DFT results

Compound; Case; Functional; Remark; Minimum incident He ion energy to reach the recoil threshold [eV]; Minimum incident Ne ion energy to reach the recoil threshold [eV]; Minimum incident Ar ion energy to reach the recoil threshold [eV]; Minimum incident Kr ion energy to reach the recoil threshold [eV]; Minimum incident Xe ion energy to reach the recoil threshold [eV]; Lowest primary electron energy able to impart the threshold recoil [keV]
Si(100)-(2×1), with one H on each dimer atom; recoil ejection of Si from the surface, kick along the outward normal to the Si atom, which has 4 Si-Si bonds to the surface and lies 2.61 Å below the highest atom, 1.18 nm² cell at 0 K; r2SCAN molecular dynamics; "this method missed its lab check on differences between elements' cohesive energies; it passes close to another atom; from the kinematics of one elastic head-on hit from behind, so not a sputtering threshold"; 27.6; 12.4; 12.4; 16.0; 20.7; 136